First-principles data

monoclinic AgGeSbSe3 (space group Cc, no. 9) | r2SCAN | ρ: 5.82 g/cm3 | cohesive energy of the solid: 3.03 eV per atom
CuCd2AlTe4 (space group I-4), bands: hse06, direction: fastest, kelvin: 300, field: 100, length: 50 | ensemble Monte Carlo (on r2SCAN's valleys corrected by HSE06) | average electron velocity over the first 50 nm at 100 kV/cm: 3.71 10⁷ cm/s | μ_e along the field (Monte Carlo): 1400 cm² V⁻¹ s⁻¹
tetragonal AcNb2O6 (space group P4/mmm, no. 123) | r2SCAN | ΔE_f: -3.2 eV per atom
monoclinic Li3Mn3Sb2 (space group Cm, no. 8) | r2SCAN | G: 31 GPa | elastic modulus (E): 76 GPa
GaAl3As4 (space group P-43m) | HSE06 | calculated energy band gap: 1.9 eV; vs measured: Ga0.25Al0.75As (alloy, F-43m): band gap 2.0 eV (300 K, indirect, Schottky barrier photoresponse)
CsKSb (space group R-3m) | r2SCAN | G: 6 GPa | elastic modulus (E): 16 GPa
monoclinic AgIr3S6 (space group C2/m, no. 12) | HSE06 | calculated energy band gap: 1.7 eV
In3SnO6 (space group Ibca) | r2SCAN | total magnetic moment per atom: 0.0 μB per atom